DFT results

KNa2LaI6 in R3, +1.5% biaxial strain in the (0001) plane, other dimensions held by PBEsol → theoretical electronic band gap 3.19 eV